{"compound": "Ag2CaCl4", "space_group": "C2/m", "method": "DFT-PBEsol", "v_t (polycrystal) [km s⁻¹]": 1.366, "Θ_D (elastic) [K]": 156.7}
{"compound": "TiTaNiAl5", "space_group": "P4/mmm", "method": "DFT-PBEsol", "v_t (polycrystal) [km s⁻¹]": 3.622, "Θ_D (elastic) [K]": 485.8}
{"compound": "V3Cu", "space_group": "Cmmm", "method": "DFT-PBEsol", "v_t (polycrystal) [km s⁻¹]": 2.831, "Θ_D (elastic) [K]": 408.8}
{"compound": "FeCo2Ga3", "space_group": "P4/mmm", "method": "DFT-r2SCAN", "remark": "doubtful: it relaxed to a cell whose proportions differ from the given one's by over 8%", "v_t (polycrystal) [km s⁻¹]": 2.729, "Θ_D (elastic) [K]": 395.3}
{"compound": "ScNbO4", "space_group": "Cmmm", "method": "DFT-r2SCAN", "v_t (polycrystal) [km s⁻¹]": 4.537, "Θ_D (elastic) [K]": 657.0}
{"compound": "NaHg2GaS4", "space_group": "Ama2", "method": "PET-OMat-S (machine-learned potential)", "v_t (polycrystal) [km s⁻¹]": 1.547, "Θ_D (elastic) [K]": 176.6}
{"compound": "SrAg2GeS2Se2", "space_group": "P21212", "method": "PET-OMAD-S (machine-learned potential)", "v_t (polycrystal) [km s⁻¹]": 1.690, "Θ_D (elastic) [K]": 197.8}
{"compound": "MnAu3", "space_group": "I4/mmm", "method": "DFT-r2SCAN", "remark": "not the ground state", "v_t (polycrystal) [km s⁻¹]": 1.345, "Θ_D (elastic) [K]": 176.3}